DFT results

Sc6AlN7 (I4/mmm), at 4.5 GPa | N12 | density of states within about 0.4 eV of the Fermi level: 0.036 states/eV per atom
K3Ag2AuAs2 (C2/m, no. 12), +2.4% (001) biaxial strain | SCAN+rVV10 | theoretical smallest direct gap: 1.260 eV
Hg2MgSTe2 (I-4m2, no. 119) | HSE12 | theoretical smallest direct gap: 1.321 eV
K2BaIrO4 (I-4m2, no. 119), -1% (001) biaxial strain | hybrid DFT (HSE06) | theoretical band gap: 2.30 eV